BeCd2Zn5Te8 (R3m)
functional: HSE06
ΔEf: -0.56 eV per atom

AsCdNa (P-6m2)
functional: LDA
single-crystal elastic constant C33: 36.82 GPa
single-crystal elastic constant C44: 0.56 GPa
ν_VRH: 0.393

LiO2Sr (P4/mmm), using the SrAgO2 cell parameters
functional: PBEsol
DOS within ~0.2 eV of EF: 1.208 states/eV per atom
average Fermi velocity: 1.814 10⁵ m/s
intraband plasma frequency ωp (isotropic average): 3.198 eV
ħω_p,ab: 3.801 eV
directionally averaged resistivity–mean free path product: 10.77 10⁻¹⁶ Ω m²
resistivity–mean free path product in the basal plane: 7.916 10⁻¹⁶ Ω m²

As3Ga5PSb (R3m)
functional: r2SCAN
calculated density: 5.152 g/cm3
mean nearest-neighbor separation: 2.445 Å
lattice parameter a: 4.044 Å
unit-cell parameter c: 49.57 Å
Ga-site bond length averaged over the 4 nearest neighbours: 2.479 Å